DFT results

Within PET-MAD-S 1.6 (machine-learned potential), hexagonal LiBrF₂ [P6₃/mmc] is found to have a V/N of 14.9 Å³ per atom. Within r2SCAN meta-GGA, cubic thallium vanadium sulfide (Tl₃VS₄) [I4̄3m] is found to have a total (electronic + ionic) dielectric constant of 20.5. tetragonal Al₃NAs₂ [I4̄m2] ((001) plane strained biaxially by +1.5%) was studied in r2SCAN meta-GGA, where its computed minimum direct band gap equals 0.901 eV. Within r2SCAN meta-GGA, trigonal PtAgNaH₆ [P312] is found to have a hole conductivity effective mass (directional harmonic mean) of 0.598 m0.